Crystal & System & Method & Remark & Result \\
\hline
amorphous In-Ga-Zn oxide (In:Ga:Zn = 1:3:6) & O atom (bonded to 2 In and 1 Zn; 3.19 Å from the defect) at interstitial H (charge +1; as a hydroxyl; nearest metals Ga at 2.4 Å, In at 2.6 Å, In at 2.6 Å, Zn at 2.7 Å and Zn at 2.9 Å) & LAK on r2SCAN geometries & such values missed their lab check; a learned potential made the glass & NQCC C_Q for ¹⁷O 4.34 MHz \\
In-Ga-Zn oxide (amorphous, 2:3:1 metal atomic ratio) & In atom (neighbours O at 2.06, 2.10, 2.10, 2.12 and 2.27 Å; nearest metal Zn at 2.99 Å; 5.24 Å from the defect) at an O vacancy (charge +1; the missing O was bonded to 2 Ga and 1 Zn; nearest metals Ga at 1.8 Å, Zn at 2.1 Å, Ga at 2.2 Å, Zn at 2.8 Å and Ga at 3.2 Å) & LAK on r2SCAN geometries & a learned potential made the glass; it may ionize in a larger cell; this form is never the stable one in HSE06 & integrated s spin density within the atom's PAW sphere 0.005 electrons; l = 1 projected spin population in the atom's PAW augmentation sphere 0.003 electrons; d contribution to the atomic spin moment inside the PAW sphere 0.001 electrons \\